Simulation summary

With DFT-r2SCAN, we obtain for Ge₂Sb₂Se₂Te₃ in Cm, no. 8 ((100) in-plane biaxial strain of +0.75%) a volume of 30.4 Å³ per atom.